We ran HSE06 hybrid DFT on a vacancy of Hf in HfO2 [Pca21] (charge -1, spin 1/2, about C1 symmetry, nucleus: Hf with 7 O at 2.08 to 2.29 Å, 2.97 Å from the atom with the most spin) (remark: the state is in doubt; the electron may be partly the host's own; the isotropic part lacks core polarization) and found that its A_iso(¹⁷⁷Hf) is 26.3 MHz and its dipolar ¹⁷⁷Hf hyperfine coupling constant T (A∥ = a_iso + 2T) is 3.82 MHz.
We ran HSE06 (relaxed in HSE06) on one Cl atom replacing one O atom in amorphous In-Ga-Zn oxide (In:Ga:Zn atomic ratio 4:1:1) (averaged across sites, EF at the CBM, relative to half the Cl2 and half the O2 energies) (remark: a learned potential made the glass; not checked against measurements; some sites trap no further electrons) and found that its charged-state formation energy (q = +1) is 1.76 eV.
We ran HSE06 (relaxed in HSE06) on interstitial H in amorphous In-Ga-Zn oxide (In:Ga:Zn = 1:1:2) (162-atom sample no. 5, Fermi level at the conduction band minimum, against ½H2) (remark: a learned potential made the glass; not checked against measurements; includes a lasting rearrangement of the glass) and found that its lowest formation energy over all sites for a hydroxyl next to two trapped electrons at charge -1 is 0.46 eV.
When Nb_Pt at the (111) intrinsic stacking fault in cubic platinum [No. 225] is calculated with r2SCAN meta-GGA, the Bader charge of Nb at the site nearest the fault plane is 1.78 e, the dNN(Nb), site closest to fault plane is 2.762 Å, the Q_Bader(Nb), far from the fault is 1.78 e, the distance between Nb and its closest neighboring atom, far from the fault is 2.753 Å and the relaxation volume far from the fault is 1.5 Å^3.
We ran r2SCAN+rVV10 on the reaction Si-CH3 + H2O → Si-OH + CH4 of one molecule with one Si-CH3 bond in amorphous porous organosilicate (SiCOH) with a 2:3 molar ratio of methyl groups to silicon (Si27C18O45H54 structural model) (before reaction, with the molecule adjacent to one 1.84 Å bond selected for low transition-state energy, the Si under attack bound to 3 O and 1 C, the leaving C to 3 H and 1 Si at 110°, 111° and 111° from the bond) (remark: the glass is a bond-switching model) and found that its net charge on the attacked Si by Bader partitioning is 3.16 e, its Bader effective charge of the departing C atom is -0.81 e, its net Bader charge on the reacting molecule's O is -1.24 e and its QTAIM charge of the transferred H atom is 0.62 e.
When LiCa2Si3 [Pnnm] (r2SCAN structure, axes c < a < b) is calculated with LAK, the areal ballistic conductance for transport normal to the (001) plane is 0.294 ×10¹⁵ S/m², the areal ballistic conductance for transport normal to the (100) plane is 0.130 ×10¹⁵ S/m², the areal ballistic conductance for transport normal to the (010) plane is 0.0364 ×10¹⁵ S/m², the areal ballistic conductance for transport normal to the (110) plane is 0.0979 ×10¹⁵ S/m², the areal ballistic conductance for transport normal to the (101) plane is 0.275 ×10¹⁵ S/m² and the areal ballistic conductance for transport normal to the (011) plane is 0.274 ×10¹⁵ S/m².
We ran r2SCAN+rVV10 on wurtzite AlN with Gd on 33.3% of the cation sites (stress-free, one quasi-random Al32Gd16N48 cell, uniform polarization reversal through the layered hexagonal structure) (remark: not checked against measurements) and found that its ferroelectric switching barrier is 250.1 meV per formula unit and its end-point energy difference of the switching path (final minus initial) at fixed dopant arrangement is 2.4 meV per formula unit.
We ran r2SCAN+rVV10 with PBEsol's Born charges and ε∞ on an anatase TiO2 supercell of 8 formula units with 4 In and 4 Ta substituting for Ti (space group P2/c, lowest-energy configuration sampled, fully relaxed at zero pressure, a ≤ b in the parent anatase frame, single domain, strain held fixed, 0 K) (remark: this method missed its lab check) and found that its ⟨εs⟩ is 11.9, its εs along a is 12.2, its static permittivity εb is 12.2 and its static permittivity parallel to the c axis is 11.3.